barium metatantalate in Pbam, orthorhombic by HSE => calculated direct band gap 5.109 eV [experiment: BaTa2O6 (tetragonal, P4/mbm): band gap 3.8 eV]